Computed values

When the ligand transfer F* + WCl6 → Cl* + WFCl5, which hands Cl to a top Si atom (originally bonded to 3 O and 1 F) on α-cristobalite SiO2(101) slab with a surface concentration of 4.9 F atoms per nm² (1.63 nm² cell) is calculated with r2SCAN+rVV10 (remark: this method missed its lab check on barriers), the activation energy from the adsorbed state is 1.88 eV, the ΔETS (relative to the separated reactants) is 1.44 eV, the reverse barrier height referenced to the adsorbed products is 1.61 eV and the overall energy barrier, desorption included (largest energy rise from any state to any later state) is 1.88 eV.